compound & symmetry & system & theory & remark & result \\
\hline
CdNiMg$_2$ & Fm$\bar{3}$m & in the Mg$_2$NiCu lattice & DFT-r2SCAN & doubtful & shear modulus (Hill average) 42.33 GPa; Young's modulus (Hill average) 115.2 GPa; Poisson's ratio (Hill average) 0.361 \\
ScGa3Al3N7 & Cm & - & MACE-MPA-0 (machine-learned potential) & - & shear modulus (Hill average) 87.39 GPa; Young's modulus (Hill average) 222.7 GPa; Poisson's ratio (Hill average) 0.274; longitudinal speed of sound in a polycrystal 7.962 km/s; transverse speed of sound in a polycrystal 4.443 km/s; elastic Debye temperature 650.5 K \\
AgMgCl$_3$ & P2$_1$/m & - & PET-OMAD-S (machine-learned potential) & - & shear modulus (Hill average) 8.66 GPa; Young's modulus (Hill average) 21.46 GPa; energy relative to the R-3 structure 4.40 meV/atom; Poisson's ratio (Hill average) 0.239; longitudinal speed of sound in a polycrystal 2.725 km/s; transverse speed of sound in a polycrystal 1.595 km/s \\
Pb$_4$Pt$_4$PdNi$_3$ & Cm & - & SevenNet-l3i5 (machine-learned potential) & - & shear modulus (Hill average) 29.14 GPa; Young's modulus (Hill average) 81.07 GPa; Poisson's ratio (Hill average) 0.391; longitudinal speed of sound in a polycrystal 3.378 km/s; transverse speed of sound in a polycrystal 1.430 km/s; elastic Debye temperature 182.4 K \\